Crystal & Space group & Method & Minimum Br-Cu distance [Å] \\
\hline
γ-CuBr & F$\bar{4}$3m, cubic & rev-vdW-DF2 & 2.460 \\